Calculated properties

r²SCAN+U gives orthorhombic perovskite samarium ferrite a single-crystal elastic constant C11 of 279 GPa, a single-crystal elastic constant C12 of 139 GPa, a single-crystal elastic constant C13 of 146 GPa, a single-crystal elastic constant C22 of 295 GPa, a single-crystal elastic constant C23 of 133 GPa and a single-crystal elastic constant C33 of 303 GPa.
DFT-r2SCAN gives HgAu2F8 (space group P4/mcc) a hole effective mass mh* in the (001) plane of 3.1 m_0 and a hole eff. mass (c direction) of 4.8 m_0.
r²SCAN+rVV10 predicts that MnTe₃ (space group P2₁/c, monoclinic) has a volume of 29.4 Å³ per atom.
DFT-r2SCAN gives Sc4P3S (space group Cmmm) a nearest-neighbour Sc–P distance of 2.62 angstrom and a nearest-neighbour Sc–S distance of 2.67 angstrom.
DFT-r2SCAN predicts that Yb₂CuB₂O₆ (space group C2/m, monoclinic) has a nearest-neighbour B–O distance of 1.36 angstrom, a nearest-neighbour Cu–O distance of 2.08 angstrom and a nearest-neighbour Yb–O distance of 2.33 angstrom.
DFT-r2SCAN predicts that InRuY (space group P6̄2m, hexagonal) has a PDOS(EF) of yttrium 4d orbitals per eV per atom of Y of 0.59, a PDOS(EF) of ruthenium 4d orbitals per eV per atom of Ru of 1.08, a PDOS(EF) of indium 5s orbitals per eV per atom of In of 0.097 and a PDOS(EF) of indium 5p orbitals per eV per atom of In of 0.55.
r²SCAN+rVV10 predicts that Bi₃In₅ (space group Cmmm, orthorhombic) has an avg. Bader charge (In) of 0.09 e and an avg. Bader charge (Bi) of -0.14 e.
r²SCAN+rVV10 predicts that AlBr3·6H2O (space group R-3c) has an Al 3p electron count per atom (filled states) of 0.7, a barycentre of the filled part of the Al 3p band referenced to the valence band edge Ev of -6.52 eV, an O 2p electron count per atom (filled states) of 5.0, a barycentre of the filled part of the O 2p band referenced to the valence band edge Ev of -5.72 eV, a H 1s electron count per atom (filled states) of 0.4 and a barycentre of the filled part of the H 1s band referenced to the valence band edge Ev of -7.97 eV.